Simulation summary

Formula & Theory & Single-crystal elastic constant C44 [GPa] & Directionally averaged bare plasma frequency [eV] & Orientationally averaged ρλ figure of merit [10⁻¹⁶ Ω m²] & ν$_{VRH}$ & Longitudinal sound speed in the polycrystalline material [km s⁻¹] & Speed of sound (shear waves, polycrystal) [km s⁻¹] \\
\hline
CsCl-type CaCd & GGA-PBE & 28.77 & 6.066 & 10.86 & 0.255 & 3.576 & 2.051 \\